Relaxed structures from a DFT study of these cases:
- MoO2Cl2 adsorbed on a full inhibitor layer of tris(dimethylamino)(methyl)silane (bound by SiMe(NMe2)3 → SiC5H15N2* + C2H6N*; 1.3 per nm²) on bare Mo(110)
- the reaction MoO2Cl2 → MoO2Cl* + Cl* at a full inhibitor layer of tris(dimethylamino)(methyl)silane (bound by SiMe(NMe2)3 → SiC5H15N2* + C2H6N*; 1.3 per nm²) on bare Mo(110)
- the reaction [C2H6N]* + MoO2Cl2 → Cl* + [C2H6N]MoO2Cl* at a full inhibitor layer of tris(dimethylamino)(methyl)silane (bound by SiMe(NMe2)3 → SiC5H15N2* + C2H6N*; 1.3 per nm²) on bare Mo(110)
- MoO2Cl2 adsorbed on a full inhibitor layer of tris(dimethylamino)(methyl)silane (bound by SiMe(NMe2)3 → SiC5H15N2* + C2H6N*; 1.3 per nm²), less one molecule per cell, on bare Mo(110)
- the reaction MoO2Cl2 → MoO2Cl* + Cl* at a full inhibitor layer of tris(dimethylamino)(methyl)silane (bound by SiMe(NMe2)3 → SiC5H15N2* + C2H6N*; 1.3 per nm²), less one molecule per cell, on bare Mo(110)

They can include metastable forms and reference structures, such as a clean host or a free molecule. Learned potentials proposed many of the starting structures, and made any amorphous part.

A slab (C14Cl2H42Mo89N6O2Si2), relaxed in r2SCAN+rVV10 with the first 44 atoms held:
157
Lattice="12.9631 0 0 -6.1003 11.8623 0 0 0 27.5" pbc="T T F"
Mo 6.482 0 6
Mo 9.15 0.539 6
Mo 11.819 1.078 6
Mo 1.525 1.618 6
Mo 4.194 2.157 6
Mo 6.863 2.696 6
Mo 9.532 3.235 6
Mo -0.762 3.774 6
Mo 1.906 4.314 6
Mo 4.575 4.853 6
Mo 7.244 5.392 6
Mo -3.05 5.931 6
Mo -0.381 6.47 6
Mo 2.288 7.01 6
Mo 4.957 7.549 6
Mo 7.625 8.088 6
Mo -2.669 8.627 6
Mo 0 9.166 6
Mo 2.669 9.706 6
Mo 5.338 10.245 6
Mo -4.957 10.784 6
Mo -2.288 11.323 6
Mo 0 0 8.223
Mo 2.669 0.539 8.223
Mo 5.338 1.078 8.223
Mo 8.007 1.618 8.223
Mo 10.676 2.157 8.223
Mo 0.381 2.696 8.223
Mo 3.05 3.235 8.223
Mo 5.719 3.774 8.223
Mo 8.388 4.314 8.223
Mo -1.906 4.853 8.223
Mo 0.763 5.392 8.223
Mo 3.431 5.931 8.223
Mo 6.1 6.47 8.223
Mo 8.769 7.01 8.223
Mo -1.525 7.549 8.223
Mo 1.144 8.088 8.223
Mo 3.813 8.627 8.223
Mo 6.482 9.166 8.223
Mo -3.813 9.706 8.223
Mo -1.144 10.245 8.223
Mo 1.525 10.784 8.223
Mo 4.194 11.323 8.223
Mo 6.87 2.692 10.447
Mo 1.897 4.308 10.438
Mo -3.042 5.935 10.444
Mo -0.358 6.463 10.447
Mo -2.674 8.637 10.45
Mo 2.642 9.716 10.444
Mo -4.953 10.791 10.432
Mo -2.286 11.318 10.44
Mo 9.171 0.552 10.467
Mo 11.836 1.098 10.464
Mo 1.534 1.614 10.459
Mo 4.196 2.17 10.466
Mo 9.528 3.238 10.454
Mo -0.785 3.775 10.456
Mo 4.577 4.857 10.496
Mo 7.255 5.387 10.465
Mo 2.297 7.016 10.475
Mo 4.947 7.551 10.456
Mo 7.617 8.072 10.47
Mo -0.009 9.151 10.471
Mo 5.355 10.27 10.467
Mo 0.363 11.836 10.462
Mo 5.346 1.063 12.534
Mo 6.542 9.239 12.529
Mo 2.655 0.508 12.555
Mo 8.003 1.625 12.571
Mo 0.436 2.68 12.614
Mo 8.336 4.298 12.55
Mo -1.903 4.866 12.565
Mo 0.761 5.362 12.584
Mo 3.404 5.899 12.56
Mo -1.565 7.553 12.593
Mo 3.838 8.682 12.595
Mo -3.779 9.729 12.563
Mo 1.542 10.784 12.574
Mo 4.183 11.315 12.569
Mo 10.626 2.182 12.709
Mo 3.096 3.197 12.711
Mo 5.692 3.788 12.709
Mo 6.144 6.462 12.74
Mo 8.762 7.028 12.668
Mo 1.185 8.079 12.695
Mo -0.004 0.033 12.772
Mo -1.133 10.201 12.774
N 7.533 6.805 14.433
H 4.807 1.094 14.518
N 4.427 3.237 14.475
Cl 4.429 7.217 14.468
H 7.259 8.918 14.606
H 0.164 5.757 14.749
Si -0.466 1.854 14.841
Si -0.724 8.293 14.84
H -1.412 4.368 14.93
H 7.704 4.734 14.895
N 10.746 2.404 15.007
N 0.999 7.698 15.032
H 1.267 10.619 15.017
N 12.668 0.047 15.073
H 1.925 5.795 15.13
N -0.791 10.112 15.083
H 4.569 11.168 15.053
C 4.772 2.003 15.162
H 9.789 4.273 15.175
H 3.86 5.139 15.22
C 7.393 8.014 15.234
C 0.959 6.258 15.338
H 1.771 0.294 15.446
H 9.477 0.747 15.429
C 10.744 3.815 15.433
C 7.644 5.711 15.403
H 6.298 0.054 15.541
H -2.842 9.937 15.537
C 4.164 4.17 15.582
C 0.369 10.844 15.607
H 5.723 2.096 15.702
H 8.763 2.333 15.677
H 2.395 9.184 15.693
H 5.757 10.081 15.747
H -4.949 10.525 15.72
C 5.472 11.132 15.672
C 9.683 1.748 15.793
H 8.296 8.207 15.83
H -2.171 11.542 15.79
C -5.173 11.585 15.834
H 3.992 1.737 15.892
H 6.543 7.954 15.935
C -1.967 10.479 15.893
H 8.529 5.845 16.039
H 6.759 5.681 16.053
C 1.896 8.294 16.059
H 3.36 3.778 16.22
H 5.047 4.309 16.217
H 0.346 3.687 16.332
H -1.622 6.476 16.273
H 2.668 7.577 16.329
H 1.425 2.311 16.405
C 0.374 2.599 16.369
H 0.713 6.074 16.392
C -1.587 7.562 16.364
H 10.903 3.911 16.516
H -2.617 7.904 16.456
H 0.58 10.583 16.65
H 5.227 11.48 16.682
H 9.94 1.71 16.86
H -5.303 11.796 16.902
H 1.346 8.533 16.975
H -1.807 10.249 16.954
H -0.104 2.274 17.301
H -1.063 7.808 17.295
O 4.772 6.742 17.653
O 3.942 9.468 17.881
Mo 5.117 8.296 18.284
Cl 7.268 8.954 18.765

A slab (C14H42Mo88N6Si2), relaxed in r2SCAN+rVV10 with the first 44 atoms held:
152
Lattice="12.9631 0 0 -6.1003 11.8623 0 0 0 25" pbc="T T F"
Mo 6.482 0 6
Mo 9.15 0.539 6
Mo 11.819 1.078 6
Mo 1.525 1.618 6
Mo 4.194 2.157 6
Mo 6.863 2.696 6
Mo 9.532 3.235 6
Mo -0.762 3.774 6
Mo 1.906 4.314 6
Mo 4.575 4.853 6
Mo 7.244 5.392 6
Mo -3.05 5.931 6
Mo -0.381 6.47 6
Mo 2.288 7.01 6
Mo 4.957 7.549 6
Mo 7.625 8.088 6
Mo -2.669 8.627 6
Mo 0 9.166 6
Mo 2.669 9.706 6
Mo 5.338 10.245 6
Mo -4.957 10.784 6
Mo -2.288 11.323 6
Mo 0 0 8.223
Mo 2.669 0.539 8.223
Mo 5.338 1.078 8.223
Mo 8.007 1.618 8.223
Mo 10.676 2.157 8.223
Mo 0.381 2.696 8.223
Mo 3.05 3.235 8.223
Mo 5.719 3.774 8.223
Mo 8.388 4.314 8.223
Mo -1.906 4.853 8.223
Mo 0.763 5.392 8.223
Mo 3.431 5.931 8.223
Mo 6.1 6.47 8.223
Mo 8.769 7.01 8.223
Mo -1.525 7.549 8.223
Mo 1.144 8.088 8.223
Mo 3.813 8.627 8.223
Mo 6.482 9.166 8.223
Mo -3.813 9.706 8.223
Mo -1.144 10.245 8.223
Mo 1.525 10.784 8.223
Mo 4.194 11.323 8.223
Mo 6.876 2.691 10.436
Mo 4.944 7.555 10.439
Mo -4.957 10.791 10.442
Mo -2.288 11.317 10.441
Mo 9.172 0.547 10.463
Mo 11.832 1.094 10.47
Mo 1.534 1.609 10.461
Mo 4.2 2.166 10.467
Mo 9.529 3.238 10.456
Mo -0.784 3.777 10.457
Mo 1.896 4.304 10.455
Mo 4.571 4.853 10.473
Mo 7.248 5.392 10.473
Mo -3.039 5.939 10.454
Mo -0.358 6.468 10.458
Mo 2.292 7.006 10.457
Mo 7.621 8.079 10.467
Mo -2.678 8.636 10.462
Mo -0.011 9.151 10.47
Mo 2.647 9.698 10.463
Mo 5.358 10.268 10.465
Mo 0.36 11.839 10.468
Mo 5.345 1.059 12.537
Mo 8.344 4.298 12.549
Mo 3.476 5.949 12.547
Mo 6.473 9.189 12.538
Mo 2.665 0.519 12.56
Mo 7.995 1.617 12.573
Mo 0.433 2.676 12.619
Mo -1.901 4.876 12.571
Mo 0.756 5.367 12.576
Mo -1.578 7.569 12.616
Mo 3.824 8.632 12.576
Mo -3.806 9.725 12.562
Mo 1.547 10.789 12.574
Mo 4.171 11.321 12.572
Mo 10.624 2.174 12.708
Mo 3.088 3.205 12.69
Mo 5.701 3.792 12.678
Mo 6.117 6.454 12.678
Mo 8.73 7.04 12.691
Mo 1.196 8.072 12.703
Mo 12.947 0.024 12.768
Mo -1.129 10.22 12.769
N 4.411 3.498 14.452
N 7.403 6.757 14.453
H 4.797 1.425 14.726
H 7.03 8.834 14.719
Si -0.45 1.869 14.835
H 7.735 4.685 14.83
H 4.072 5.57 14.819
Si -0.694 8.382 14.832
H -1.346 4.379 14.917
H 0.158 5.867 14.888
N 10.766 2.438 15.015
N 1.045 7.79 15.009
N 12.653 0.058 15.097
H 9.851 4.331 15.134
H 1.928 5.878 15.096
N -0.805 10.195 15.093
H 1.219 10.83 15.063
H 4.546 11.238 15.103
C 4.652 2.345 15.314
C 7.167 7.914 15.309
H 1.758 0.283 15.438
H 9.459 0.818 15.441
C 10.79 3.854 15.418
C 4.153 4.612 15.361
C 7.659 5.646 15.367
C 1 6.369 15.391
H 2.382 9.38 15.46
H -2.868 10.005 15.474
H 6.185 0.139 15.704
H 8.787 2.416 15.695
H 3.017 7.768 15.713
H -4.966 10.516 15.691
C 0.318 10.936 15.675
C 5.452 11.172 15.71
H -2.214 11.623 15.717
C 9.695 1.812 15.808
C 2.12 8.39 15.817
H 5.711 10.113 15.766
C -5.183 11.576 15.832
H 5.541 2.497 15.944
H 3.234 4.441 15.939
H 8.579 5.816 15.942
H 6.275 7.769 15.937
C -2.011 10.561 15.853
H 3.79 2.146 15.972
H 8.028 8.109 15.969
H 4.977 4.743 16.077
H 6.835 5.523 16.085
H 0.364 3.687 16.348
H -1.54 6.572 16.331
H 1.431 2.301 16.432
C 0.383 2.598 16.388
C -1.534 7.661 16.382
H -2.576 7.979 16.437
H -2.029 3.966 16.502
H 0.858 6.242 16.474
H 0.539 10.595 16.697
H 5.236 11.534 16.725
H 9.957 1.771 16.875
H 1.845 8.43 16.881
H -1.886 10.352 16.924
H -5.29 11.781 16.906
H -0.108 2.28 17.316
H -1.032 7.959 17.311

A slab (C14Cl2H42Mo89N6O2Si2, net moment 1.7 μB), relaxed in r2SCAN+rVV10 with the first 44 atoms held:
157
Lattice="12.9631 0 0 -6.1003 11.8623 0 0 0 27.5" pbc="T T F"
Mo 6.482 0 6
Mo 9.15 0.539 6
Mo 11.819 1.078 6
Mo 1.525 1.618 6
Mo 4.194 2.157 6
Mo 6.863 2.696 6
Mo 9.532 3.235 6
Mo -0.762 3.774 6
Mo 1.906 4.314 6
Mo 4.575 4.853 6
Mo 7.244 5.392 6
Mo -3.05 5.931 6
Mo -0.381 6.47 6
Mo 2.288 7.01 6
Mo 4.957 7.549 6
Mo 7.625 8.088 6
Mo -2.669 8.627 6
Mo 0 9.166 6
Mo 2.669 9.706 6
Mo 5.338 10.245 6
Mo -4.957 10.784 6
Mo -2.288 11.323 6
Mo 0 0 8.223
Mo 2.669 0.539 8.223
Mo 5.338 1.078 8.223
Mo 8.007 1.618 8.223
Mo 10.676 2.157 8.223
Mo 0.381 2.696 8.223
Mo 3.05 3.235 8.223
Mo 5.719 3.774 8.223
Mo 8.388 4.314 8.223
Mo -1.906 4.853 8.223
Mo 0.763 5.392 8.223
Mo 3.431 5.931 8.223
Mo 6.1 6.47 8.223
Mo 8.769 7.01 8.223
Mo -1.525 7.549 8.223
Mo 1.144 8.088 8.223
Mo 3.813 8.627 8.223
Mo 6.482 9.166 8.223
Mo -3.813 9.706 8.223
Mo -1.144 10.245 8.223
Mo 1.525 10.784 8.223
Mo 4.194 11.323 8.223
Mo 6.87 2.692 10.447
Mo 1.897 4.308 10.438
Mo -3.043 5.934 10.444
Mo -0.358 6.463 10.446
Mo -2.675 8.636 10.45
Mo 2.642 9.716 10.444
Mo -4.953 10.791 10.432
Mo -2.286 11.318 10.44
Mo 9.171 0.551 10.467
Mo 11.836 1.098 10.464
Mo 1.534 1.614 10.459
Mo 4.196 2.17 10.467
Mo 9.528 3.238 10.453
Mo -0.785 3.775 10.455
Mo 4.577 4.857 10.496
Mo 7.254 5.387 10.465
Mo 2.297 7.016 10.474
Mo 4.947 7.551 10.455
Mo 7.617 8.072 10.47
Mo -0.009 9.151 10.471
Mo 5.355 10.27 10.467
Mo 0.363 11.836 10.463
Mo 5.346 1.064 12.534
Mo 8.336 4.297 12.55
Mo 6.542 9.239 12.53
Mo 2.655 0.507 12.555
Mo 8.004 1.625 12.571
Mo 0.436 2.681 12.614
Mo -1.904 4.866 12.565
Mo 0.76 5.362 12.584
Mo 3.404 5.899 12.56
Mo -1.566 7.553 12.592
Mo 3.838 8.682 12.593
Mo -3.78 9.728 12.562
Mo 1.542 10.784 12.575
Mo 4.183 11.315 12.569
Mo 10.626 2.181 12.709
Mo 3.095 3.198 12.712
Mo 5.692 3.787 12.711
Mo 6.144 6.463 12.74
Mo 8.761 7.028 12.668
Mo 1.184 8.078 12.694
Mo -0.004 0.033 12.771
Mo -1.135 10.2 12.775
N 7.537 6.795 14.437
H 4.801 1.096 14.517
N 4.426 3.24 14.478
Cl 4.425 7.219 14.471
H 7.255 8.902 14.628
H 0.159 5.752 14.744
Si -0.461 1.857 14.842
Si -0.725 8.292 14.839
H -1.413 4.368 14.927
H 7.708 4.721 14.885
N 10.749 2.403 15.007
N 0.996 7.692 15.031
H 1.276 10.612 15.005
N 12.677 0.051 15.072
H 1.92 5.788 15.129
N -0.784 10.111 15.084
H 4.58 11.172 15.068
C 4.767 2.004 15.163
H 9.789 4.269 15.174
H 3.865 5.143 15.227
C 7.39 7.996 15.25
C 0.953 6.252 15.335
H 1.783 0.306 15.427
H 9.484 0.743 15.434
C 10.744 3.814 15.432
C 7.648 5.694 15.398
H 6.312 0.053 15.527
H -2.834 9.941 15.549
C 4.16 4.171 15.587
C 0.381 10.843 15.598
H 5.716 2.092 15.707
H 8.768 2.327 15.684
H 2.392 9.175 15.698
H 5.778 10.082 15.734
H -4.929 10.534 15.705
C 5.489 11.132 15.678
C 9.69 1.744 15.797
H -2.157 11.544 15.8
C -5.155 11.592 15.823
H 3.983 1.737 15.891
H 6.536 7.913 15.937
H 8.283 8.185 15.859
C -1.956 10.481 15.901
H 6.763 5.658 16.047
H 8.532 5.825 16.037
C 1.888 8.288 16.062
H 3.351 3.781 16.218
H 5.04 4.301 16.228
H 0.345 3.689 16.338
H -1.628 6.475 16.269
H 2.655 7.566 16.338
H 1.426 2.315 16.41
C 0.375 2.601 16.372
H 0.704 6.067 16.388
C -1.59 7.561 16.362
H 10.905 3.911 16.514
H -2.619 7.906 16.455
H 0.597 10.587 16.641
H 5.254 11.47 16.693
H 9.951 1.706 16.862
H -5.276 11.801 16.892
H 1.335 8.531 16.974
H -1.791 10.249 16.96
H -0.104 2.273 17.303
H -1.066 7.804 17.294
O 4.708 6.751 17.71
O 3.821 9.569 17.943
Mo 5.013 8.364 18.232
Cl 7.2 9.07 18.672

A slab (C14Cl2H42Mo89N6O2Si2, net moment 1.7 μB), relaxed in r2SCAN+rVV10 with the first 44 atoms held:
157
Lattice="12.9631 0 0 -6.1003 11.8623 0 0 0 27.5" pbc="T T F"
Mo 6.482 0 6
Mo 9.15 0.539 6
Mo 11.819 1.078 6
Mo 1.525 1.618 6
Mo 4.194 2.157 6
Mo 6.863 2.696 6
Mo 9.532 3.235 6
Mo -0.762 3.774 6
Mo 1.906 4.314 6
Mo 4.575 4.853 6
Mo 7.244 5.392 6
Mo -3.05 5.931 6
Mo -0.381 6.47 6
Mo 2.288 7.01 6
Mo 4.957 7.549 6
Mo 7.625 8.088 6
Mo -2.669 8.627 6
Mo 0 9.166 6
Mo 2.669 9.706 6
Mo 5.338 10.245 6
Mo -4.957 10.784 6
Mo -2.288 11.323 6
Mo 0 0 8.223
Mo 2.669 0.539 8.223
Mo 5.338 1.078 8.223
Mo 8.007 1.618 8.223
Mo 10.676 2.157 8.223
Mo 0.381 2.696 8.223
Mo 3.05 3.235 8.223
Mo 5.719 3.774 8.223
Mo 8.388 4.314 8.223
Mo -1.906 4.853 8.223
Mo 0.763 5.392 8.223
Mo 3.431 5.931 8.223
Mo 6.1 6.47 8.223
Mo 8.769 7.01 8.223
Mo -1.525 7.549 8.223
Mo 1.144 8.088 8.223
Mo 3.813 8.627 8.223
Mo 6.482 9.166 8.223
Mo -3.813 9.706 8.223
Mo -1.144 10.245 8.223
Mo 1.525 10.784 8.223
Mo 4.194 11.323 8.223
Mo 1.526 1.596 10.444
Mo 1.908 4.307 10.441
Mo -3.04 5.942 10.436
Mo -0.351 6.461 10.446
Mo -2.671 8.645 10.443
Mo -4.954 10.789 10.437
Mo 9.166 0.55 10.476
Mo 11.828 1.087 10.479
Mo 4.202 2.158 10.461
Mo 6.852 2.678 10.462
Mo 9.53 3.238 10.451
Mo -0.787 3.774 10.454
Mo 4.59 4.875 10.471
Mo 7.258 5.398 10.454
Mo 2.296 7.016 10.473
Mo 4.946 7.544 10.471
Mo 7.614 8.074 10.474
Mo -0.005 9.154 10.457
Mo 2.65 9.7 10.46
Mo 5.349 10.265 10.478
Mo -2.269 11.328 10.455
Mo 0.367 11.832 10.465
Mo 8.368 4.318 12.526
Mo 6.527 9.227 12.536
Mo 2.651 0.535 12.552
Mo 8.02 1.6 12.566
Mo 0.42 2.665 12.593
Mo 3.025 3.236 12.572
Mo -1.897 4.872 12.578
Mo 0.753 5.393 12.581
Mo 3.407 5.863 12.573
Mo -1.567 7.546 12.572
Mo 3.838 8.624 12.624
Mo -3.794 9.734 12.558
Mo 1.526 10.777 12.574
Mo 4.174 11.287 12.595
Mo 5.286 1.111 12.689
Mo 10.62 2.189 12.712
Mo 5.757 3.748 12.653
Mo 8.767 7.058 12.663
Mo 1.159 8.097 12.713
Mo -1.116 10.271 12.744
Mo -0.01 0.033 12.786
Mo 6.152 6.43 12.756
N 5.398 2.491 14.425
N 7.563 6.791 14.427
Cl 4.408 6.994 14.542
H 3.257 2.75 14.668
H 7.085 8.846 14.706
Si -0.426 1.861 14.842
H 7.466 2.302 14.83
H -1.157 4.416 14.768
H 7.983 4.734 14.77
Si -0.82 8.279 14.837
H 0.331 5.835 14.863
H 4.327 11.474 14.879
N 10.847 2.541 15.034
N 0.959 7.86 15.02
N -1.107 10.081 15.042
N 12.505 0.045 15.09
H 10.046 4.497 15.1
H -3.187 9.672 15.133
C 4.206 2.746 15.246
C -1.99 3.976 15.344
C 7.79 5.665 15.331
H 2.068 6.065 15.252
C 7.333 7.944 15.293
H 0.769 11.047 15.284
C 6.523 2.463 15.369
C 1.06 6.443 15.43
H 5.341 10.111 15.402
H -2.715 11.36 15.402
H 2.049 9.609 15.535
C 5.194 11.188 15.498
C -2.443 10.323 15.607
H 1.549 0.108 15.719
H 5.454 0.114 15.739
H 9.414 1.09 15.656
H 4.292 3.691 15.793
C -0.204 10.98 15.768
H 6.594 3.4 15.928
H 8.238 8.195 15.863
C 1.81 8.633 15.95
H -5.327 10.395 15.892
H 4.055 1.942 15.983
C 9.882 2.001 16.015
H 6.916 5.478 15.967
H 8.655 5.859 15.98
H 6.523 7.766 16.008
C -5.475 11.468 15.988
H 6.413 1.663 16.11
H 2.75 8.107 16.104
H 9.094 2.739 16.176
H 0.611 3.644 16.243
C 0.502 2.563 16.337
H 1.512 2.161 16.415
H -1.762 4.146 16.404
H -1.486 6.455 16.406
C -1.595 7.539 16.402
H 0.845 6.305 16.495
H -2.662 7.753 16.451
H 4.926 11.399 16.541
H -2.464 10.146 16.691
H -0.083 10.677 16.816
H 1.332 8.74 16.93
H 10.363 1.815 16.984
H -5.719 11.694 17.033
H -0.014 2.358 17.283
H -1.126 7.925 17.315
O 5.407 5.067 17.486
Mo 4.24 6.232 18.003
O 2.582 5.797 18.083
Cl 4.859 8.494 18.154

A slab (C14Cl2H42Mo89N6O2Si2), relaxed in r2SCAN+rVV10 with the first 44 atoms held:
157
Lattice="12.9631 0 0 -6.1003 11.8623 0 0 0 27.5" pbc="T T F"
Mo 6.482 0 6
Mo 9.15 0.539 6
Mo 11.819 1.078 6
Mo 1.525 1.618 6
Mo 4.194 2.157 6
Mo 6.863 2.696 6
Mo 9.532 3.235 6
Mo -0.762 3.774 6
Mo 1.906 4.314 6
Mo 4.575 4.853 6
Mo 7.244 5.392 6
Mo -3.05 5.931 6
Mo -0.381 6.47 6
Mo 2.288 7.01 6
Mo 4.957 7.549 6
Mo 7.625 8.088 6
Mo -2.669 8.627 6
Mo 0 9.166 6
Mo 2.669 9.706 6
Mo 5.338 10.245 6
Mo -4.957 10.784 6
Mo -2.288 11.323 6
Mo 0 0 8.223
Mo 2.669 0.539 8.223
Mo 5.338 1.078 8.223
Mo 8.007 1.618 8.223
Mo 10.676 2.157 8.223
Mo 0.381 2.696 8.223
Mo 3.05 3.235 8.223
Mo 5.719 3.774 8.223
Mo 8.388 4.314 8.223
Mo -1.906 4.853 8.223
Mo 0.763 5.392 8.223
Mo 3.431 5.931 8.223
Mo 6.1 6.47 8.223
Mo 8.769 7.01 8.223
Mo -1.525 7.549 8.223
Mo 1.144 8.088 8.223
Mo 3.813 8.627 8.223
Mo 6.482 9.166 8.223
Mo -3.813 9.706 8.223
Mo -1.144 10.245 8.223
Mo 1.525 10.784 8.223
Mo 4.194 11.323 8.223
Mo 1.528 1.602 10.449
Mo -0.781 3.772 10.449
Mo 1.886 4.311 10.436
Mo -3.027 5.916 10.43
Mo 4.941 7.55 10.435
Mo 7.629 8.087 10.446
Mo 5.331 10.297 10.433
Mo -2.284 11.312 10.441
Mo 9.178 0.563 10.46
Mo 11.848 1.106 10.488
Mo 4.207 2.185 10.461
Mo 6.885 2.719 10.461
Mo 9.532 3.228 10.471
Mo 4.55 4.847 10.454
Mo 7.226 5.355 10.455
Mo -0.361 6.482 10.471
Mo 2.285 7.021 10.463
Mo -2.649 8.634 10.469
Mo -0.004 9.152 10.481
Mo 2.646 9.701 10.46
Mo -4.957 10.779 10.456
Mo 0.378 11.851 10.465
Mo 2.698 0.568 12.539
Mo 5.327 1.088 12.517
Mo 3.37 5.892 12.525
Mo 6.425 9.192 12.484
Mo 4.226 11.314 12.549
Mo 8.026 1.59 12.589
Mo 0.424 2.684 12.608
Mo -1.886 4.855 12.561
Mo 0.738 5.417 12.564
Mo 8.73 6.908 12.557
Mo 3.846 8.604 12.609
Mo 1.57 10.793 12.557
Mo 10.657 2.167 12.703
Mo 3.056 3.218 12.672
Mo 8.328 4.347 12.673
Mo 6.045 6.5 12.667
Mo -1.531 7.623 12.73
Mo -3.693 9.765 12.675
Mo 5.698 3.819 12.827
Mo 1.148 8.1 12.775
Mo -1.098 10.335 12.766
Mo 0.042 0.033 12.914
O 7.633 10.065 13.934
O -3.309 8.126 13.955
Mo 7.56 8.014 14.431
H 6.837 1.64 14.472
N 4.198 3.491 14.471
N 7.252 3.744 14.473
H 8.581 2.081 14.691
H -1.328 4.62 14.687
H 3.633 5.512 14.738
H 4.617 1.444 14.768
Cl 5.104 7.687 14.81
Si -0.378 2.108 14.897
C 7.536 2.388 14.922
Si -0.522 8.549 14.905
H 4.459 11.609 15.002
H 9.874 4.558 15.092
N 1.27 8.276 15.123
N -0.98 10.3 15.147
N 12.592 0.318 15.236
N 10.879 2.68 15.183
H 2.221 10.175 15.2
C 4.352 2.341 15.348
C -2.105 4.144 15.328
C 3.794 4.602 15.325
H 0.97 6.181 15.342
H 0.817 11.419 15.332
H 6.725 5.583 15.355
H -3.016 9.717 15.422
H 5.592 10.297 15.418
C 7.163 4.629 15.638
C 5.345 11.344 15.599
H -2.67 11.443 15.603
H 1.651 0.444 15.807
H 2.853 4.375 15.837
H 2.587 6.778 15.751
C 1.524 6.995 15.814
H 3.17 8.839 15.804
C 2.163 9.251 15.772
C -2.3 10.438 15.801
H 3.414 2.097 15.866
C -0.088 11.201 15.893
H 7.421 2.245 16.001
H 5.496 0.28 16.069
H 5.119 2.517 16.114
H 8.139 4.84 16.088
H 4.552 4.859 16.075
H -5.201 10.732 16.111
C -5.361 11.808 16.132
H 9.735 1.18 16.189
H 0.535 3.995 16.208
H -1.837 4.455 16.346
H -2.395 7.746 16.345
C 10.228 2.126 16.392
H 1.555 2.591 16.449
C 0.519 2.915 16.369
H 6.531 4.186 16.419
H -1.055 6.61 16.376
C -1.309 7.669 16.379
H 5.088 11.449 16.661
H 9.473 2.824 16.755
Cl 7.909 7.803 16.807
H 1.848 9.457 16.802
H 1.244 7.056 16.873
H -2.214 10.294 16.886
H 0.167 10.785 16.874
H 0.517 0.249 17.163
H 10.953 1.976 17.201
H 0.035 2.723 17.333
H -0.961 8.095 17.328
